{"formula": "the gas-phase reaction Si(iBu)4 → SiH(iBu)3 + Me2C=CH2", "xc": "PBE0-D3(BJ)", "magnitude of the imaginary vibrational frequency at the first-order saddle point [cm⁻¹]": 783, "breaking C-H bond length in the transition state [Å]": 1.448, "breaking Si-C bond length in the transition state [Å]": 2.274, "interatomic distance between silicon and hydrogen in the transition state, for the bond that forms [Å]": 1.617}
{"formula": "gas-phase reaction ZnI2 + H2O → ZnI(OH) + HI", "xc": "ωB97M-V", "magnitude of the imaginary vibrational frequency at the first-order saddle point [cm⁻¹]": 371, "breaking O-H bond length in the transition state [Å]": 1.607, "breaking Zn-I bond length in the transition state [Å]": 2.955, "interatomic distance between iodine and hydrogen in the transition state, for the bond that forms [Å]": 1.690, "interatomic distance between zinc and oxygen in the transition state, for the bond that forms [Å]": 1.825}
{"formula": "the gas-phase reaction AlH2(NEt2) → AlH3 + EtN=CHMe", "xc": "PBE0-D3(BJ)", "magnitude of the imaginary vibrational frequency at the first-order saddle point [cm⁻¹]": 624, "breaking C-H bond length in the transition state [Å]": 1.754, "breaking Al-N bond length in the transition state [Å]": 1.961, "interatomic distance between aluminum and hydrogen in the transition state, for the bond that forms [Å]": 1.706}
{"formula": "gas-phase reaction AlMe2(OiPr) + H2O → AlMe2(OH) + iPrOH", "xc": "PBE0-D3(BJ)", "magnitude of the imaginary vibrational frequency at the first-order saddle point [cm⁻¹]": 945, "breaking O-H bond length in the transition state [Å]": 1.190, "breaking Al-O bond length in the transition state [Å]": 1.861, "interatomic distance between oxygen and hydrogen in the transition state, for the bond that forms [Å]": 1.248, "interatomic distance between aluminum and oxygen in the transition state, for the bond that forms [Å]": 1.897}
{"formula": "the gas-phase reaction CHF3 → CF2 + HF", "xc": "PBE0-D3(BJ)", "abs(ν_imag) at the TS [cm⁻¹]": 1238, "C-F bond length in the transition state (breaking bond) [Å]": 1.977, "C-H bond length in the transition state (breaking bond) [Å]": 1.204, "F-H separation at the saddle point for the nascent bond [Å]": 1.236}
{"formula": "gas-phase reaction In(iBu)3 → InH(iBu)2 + Me2C=CH2", "xc": "PBE0-D3(BJ)", "magnitude of the imaginary vibrational frequency at the first-order saddle point [cm⁻¹]": 806, "breaking C-H bond length in the transition state [Å]": 1.683, "breaking In-C bond length in the transition state [Å]": 2.366, "interatomic distance between indium and hydrogen in the transition state, for the bond that forms [Å]": 1.869}
{"formula": "gas-phase reaction Y(iPr-fmd)3 + H2O → Y(OH)(iPr-fmd)2 + HiPr-fmd", "case": "iPr-fmd: N,N'-diisopropylformamidinato", "xc": "ωB97M-V", "magnitude of the imaginary vibrational frequency at the first-order saddle point [cm⁻¹]": 798, "breaking O-H bond length in the transition state [Å]": 1.159, "breaking Y-N bond length in the transition state [Å]": 2.945, "interatomic distance between nitrogen and hydrogen in the transition state, for the bond that forms [Å]": 1.335, "interatomic distance between yttrium and oxygen in the transition state, for the bond that forms [Å]": 2.307}
{"formula": "gas-phase reaction WCp2H2 + NH3 → WCpH2(NH2) + CpH", "xc": "PBE0-D3(BJ)", "magnitude of the imaginary vibrational frequency at the first-order saddle point [cm⁻¹]": 1263, "breaking N-H bond length in the transition state [Å]": 1.379, "breaking W-C bond length in the transition state [Å]": 3.056, "interatomic distance between carbon and hydrogen in the transition state, for the bond that forms [Å]": 1.317, "interatomic distance between tungsten and nitrogen in the transition state, for the bond that forms [Å]": 2.111}
{"formula": "gas-phase reaction SnH3Ph → SnH2 + C6H6", "xc": "PBE0-D3(BJ)", "magnitude of the imaginary vibrational frequency at the first-order saddle point [cm⁻¹]": 1206, "breaking Sn-H bond length in the transition state [Å]": 1.732, "breaking Sn-C bond length in the transition state [Å]": 2.347, "interatomic distance between carbon and hydrogen in the transition state, for the bond that forms [Å]": 1.635}
{"formula": "gas-phase reaction In(nBu)Cl2 → InHCl2 + C4H8", "case": "C4H8: 1-butene", "xc": "PBE0-D3(BJ)", "magnitude of the imaginary vibrational frequency at the first-order saddle point [cm⁻¹]": 920, "breaking C-H bond length in the transition state [Å]": 1.719, "breaking In-C bond length in the transition state [Å]": 2.259, "interatomic distance between indium and hydrogen in the transition state, for the bond that forms [Å]": 1.854}
{"formula": "gas-phase reaction Al(CH2CHCH2)(N(CH3)2)2 → AlH(CH2CHCH2)(N(CH3)2) + CH3NCH2", "xc": "PBE0-D3(BJ)", "abs(ν_imag) at the TS [cm⁻¹]": 535, "C-H bond length in the transition state (breaking bond) [Å]": 1.741, "Al-N bond length in the transition state (breaking bond) [Å]": 1.999, "Al-H separation at the saddle point for the nascent bond [Å]": 1.707}
{"formula": "gas-phase reaction Nb(NtBu)(NEt2)3 + SiH4 → Nb(NtBu)H(NEt2)2 + SiH3(NEt2)", "xc": "ωB97M-V", "magnitude of the imaginary vibrational frequency at the first-order saddle point [cm⁻¹]": 243, "breaking Si-H bond length in the transition state [Å]": 1.633, "breaking Nb-N bond length in the transition state [Å]": 2.255, "interatomic distance between niobium and hydrogen in the transition state, for the bond that forms [Å]": 2.054, "interatomic distance between nitrogen and silicon in the transition state, for the bond that forms [Å]": 1.964}
{"formula": "gas-phase reaction InH2(NiPr2) → InH2(NHiPr) + propene", "xc": "PBE0-D3(BJ)", "magnitude of the imaginary vibrational frequency at the first-order saddle point [cm⁻¹]": 1292, "breaking C-H bond length in the transition state [Å]": 1.644, "breaking N-C bond length in the transition state [Å]": 1.546, "interatomic distance between nitrogen and hydrogen in the transition state, for the bond that forms [Å]": 1.177}
{"formula": "gas-phase reaction Zn(NEtMe)2 + H2S → Zn(NEtMe)(SH) + HNEtMe", "xc": "PBE0-D3(BJ)", "magnitude of the imaginary vibrational frequency at the first-order saddle point [cm⁻¹]": 64, "breaking S-H bond length in the transition state [Å]": 1.416, "breaking Zn-N bond length in the transition state [Å]": 1.864, "interatomic distance between nitrogen and hydrogen in the transition state, for the bond that forms [Å]": 1.769, "interatomic distance between zinc and sulfur in the transition state, for the bond that forms [Å]": 2.946}
{"formula": "the gas-phase reaction Mg(OMe)2 + H2O → Mg(OH)(OMe) + MeOH", "xc": "PBE0-D3(BJ)", "magnitude of the imaginary vibrational frequency at the first-order saddle point [cm⁻¹]": 791, "breaking O-H bond length in the transition state [Å]": 1.201, "breaking Mg-O bond length in the transition state [Å]": 1.930, "interatomic distance between oxygen and hydrogen in the transition state, for the bond that forms [Å]": 1.225, "interatomic distance between magnesium and oxygen in the transition state, for the bond that forms [Å]": 1.960}
{"formula": "the gas-phase reaction ZrCl3(O2CH) → ZrHCl3 + CO2", "xc": "PBE0-D3(BJ)", "magnitude of the imaginary vibrational frequency at the first-order saddle point [cm⁻¹]": 269, "breaking C-H bond length in the transition state [Å]": 1.867, "breaking Zr-O bond length in the transition state [Å]": 2.319, "interatomic distance between zirconium and hydrogen in the transition state, for the bond that forms [Å]": 1.884}
{"formula": "gas-phase reaction Si(NEt2)(OMe)3 → SiH(OMe)3 + EtN=CHMe", "xc": "PBE0-D3(BJ)", "magnitude of the imaginary vibrational frequency at the first-order saddle point [cm⁻¹]": 562, "breaking C-H bond length in the transition state [Å]": 1.889, "breaking Si-N bond length in the transition state [Å]": 1.917, "interatomic distance between silicon and hydrogen in the transition state, for the bond that forms [Å]": 1.643}
{"formula": "gas-phase reaction BiI3 + H2O → BiI2(OH) + HI", "xc": "ωB97M-V", "magnitude of the imaginary vibrational frequency at the first-order saddle point [cm⁻¹]": 484, "breaking O-H bond length in the transition state [Å]": 1.460, "breaking Bi-I bond length in the transition state [Å]": 3.562, "interatomic distance between iodine and hydrogen in the transition state, for the bond that forms [Å]": 1.738, "interatomic distance between bismuth and oxygen in the transition state, for the bond that forms [Å]": 2.117}
{"formula": "gas-phase reaction Ga(NMe2)3 → GaH(NMe2)2 + MeN=CH2", "xc": "PBE0-D3(BJ)", "magnitude of the imaginary vibrational frequency at the first-order saddle point [cm⁻¹]": 687, "breaking C-H bond length in the transition state [Å]": 1.686, "breaking Ga-N bond length in the transition state [Å]": 2.065, "interatomic distance between gallium and hydrogen in the transition state, for the bond that forms [Å]": 1.725}
{"formula": "gas-phase reaction Ag(OEt) → Ag(OH) + C2H4", "xc": "ωB97M-V", "remark": "the program warned about an electronic state", "magnitude of the imaginary vibrational frequency at the first-order saddle point [cm⁻¹]": 1302, "breaking C-H bond length in the transition state [Å]": 1.607, "breaking O-C bond length in the transition state [Å]": 1.523, "interatomic distance between oxygen and hydrogen in the transition state, for the bond that forms [Å]": 1.118}
{"formula": "gas-phase reaction Si(NMe2)3(OtBu) → Si(NMe2)3(OH) + Me2C=CH2", "xc": "PBE0-D3(BJ)", "magnitude of the imaginary vibrational frequency at the first-order saddle point [cm⁻¹]": 1395, "breaking C-H bond length in the transition state [Å]": 1.258, "breaking O-C bond length in the transition state [Å]": 2.172, "interatomic distance between oxygen and hydrogen in the transition state, for the bond that forms [Å]": 1.398}
{"formula": "gas-phase reaction In(NHtBu)3 → In(NH2)(NHtBu)2 + Me2C=CH2", "xc": "PBE0-D3(BJ)", "magnitude of the imaginary vibrational frequency at the first-order saddle point [cm⁻¹]": 1310, "breaking C-H bond length in the transition state [Å]": 1.648, "breaking N-C bond length in the transition state [Å]": 1.545, "interatomic distance between nitrogen and hydrogen in the transition state, for the bond that forms [Å]": 1.166}
{"formula": "gas-phase reaction Al(C2H5)I2 → AlHI2 + C2H4", "xc": "PBE0-D3(BJ)", "abs(ν_imag) at the TS [cm⁻¹]": 658, "C-H bond length in the transition state (breaking bond) [Å]": 1.751, "Al-C bond length in the transition state (breaking bond) [Å]": 2.104, "Al-H separation at the saddle point for the nascent bond [Å]": 1.649}
{"formula": "the gas-phase reaction SbH2(iBu) → SbH + isobutane", "xc": "PBE0-D3(BJ)", "magnitude of the imaginary vibrational frequency at the first-order saddle point [cm⁻¹]": 1177, "breaking Sb-H bond length in the transition state [Å]": 1.764, "breaking Sb-C bond length in the transition state [Å]": 2.449, "interatomic distance between carbon and hydrogen in the transition state, for the bond that forms [Å]": 1.484}